DFT results

Crystal, Space group, Case, Theory, Remark, Atomic spin population (Voronoi partitioning) [electrons]
HfO₂, "Pca2₁, orthorhombic", "La atom occupying a Hf lattice site (La_Hf), charge +1, spin 1, about C1 symmetry, nucleus: Hf with 7 O at 2.02 to 2.23 Å, 2.19 Å from the atom with the most spin", DD-PBE0 on HSE06 geometries, "a lower, rearranged state exists; the defect's images may have set the spin's place; the electron may be partly the host's own", -0.017
ordered Hf₀.₅Zr₀.₅O₂, "Pc, monoclinic", "complex formed by a vacancy on the O sublattice and a Sr atom occupying a Hf lattice site (V_O–Sr_Hf), polar orthorhombic phase, Hf and Zr in alternate (001) planes, charge +1, spin 1/2, on the O site with 2 Hf and 1 Zr at a mean 2.11 Å, about C1 symmetry, nucleus: Hf with 8 O at 2.05 to 2.83 Å, 2.83 Å from the atom with the most spin", PBEsol on HSE06 geometries, this charge is never the stable one, -0.006